First-principles data

Mg1 S2 Zn1 [P-4m2] by r2SCAN (remark: signs depend on the cell's orientation) → second-order NLO tensor element d31 -4.13 pm/V